compound	space group	system	method	result
La2Mn3Ir3Ge4	P2/m	In substituting for Ge, 25% In	PBEsol	lattice parameter along the a axis 5.503 Å; b 7.933 Å; lattice parameter c 5.503 Å; mean distance between the dopant and its 6 nearest neighbours 2.631 Å; ΔV_atom/V_atom 4.343 %
WMoS2Se2	P3m1, #156	Nb_W, site fraction 1/4	PBE+D3(BJ)	lattice parameter along the a axis 3.245 Å; lattice parameter c 12.23 Å; mean distance between the dopant and its 6 nearest neighbours 2.498 Å; ΔV_atom/V_atom -0.649 %
Mg2Zn5O7	R3m, #160	Ag_Zn (site 5 of 5), site fraction 1/15	PBE	lattice parameter along the a axis 3.283 Å; lattice parameter c 56.20 Å; mean distance between the dopant and its 4 nearest neighbours 2.239 Å; ΔV_atom/V_atom 1.286 %
Al4HfZrC5	Cm, #8	Sn_Al (site 2 of 4), site fraction 1/12	PBE	lattice parameter along the a axis 5.818 Å; b 3.359 Å; lattice parameter c 13.94 Å; mean distance between the dopant and its 4 nearest neighbours 2.152 Å; ΔV_atom/V_atom 1.993 %
Hf2ZrTiN4	Pmmm, #47	C_N (next to 4 Hf and 2 Ti), 6.25% C-doped	PBEsol	lattice parameter along the a axis 3.149 Å; b 4.457 Å; lattice parameter c 6.299 Å; mean distance between the dopant and its 6 nearest neighbours 2.188 Å; ΔV_atom/V_atom 0.504 %
Pb2AlTaO6	P4/mmm	Cl substituting for O (next to 1 Al and 1 Ta), 1 in 18	PBE	lattice parameter along the a axis 3.885 Å; lattice parameter c 9.476 Å; mean distance between the dopant and its 2 nearest neighbours 2.783 Å; ΔV_atom/V_atom 13.84 %
Hf3SSe5	P3m1	As substituting for Se (site 1 of 5), 1 in 20	r2SCAN+D3(BJ)	lattice parameter along the a axis 3.733 Å; lattice parameter c 18.32 Å; mean distance between the dopant and its 3 nearest neighbours 2.639 Å; ΔV_atom/V_atom -0.870 %
pilsenite (Bi4Te3)	-	Se_Te (3-fold site), site fraction 1/12	PBE+D3(BJ)	lattice parameter along the a axis 4.430 Å; lattice parameter c 41.41 Å; mean distance between the dopant and its 3 nearest neighbours 2.920 Å; ΔV_atom/V_atom -0.886 %